DFT results

crystal	symmetry	case	method	density of states within about 0.4 eV of the Fermi energy [states/eV per atom]
HfTa2Zr3N6	P-6m2	on the lattice of HfTa2Nb3N6	r²SCAN+SOC	0.340
Ge2SnTe3S	Cm	-	LDA	0.379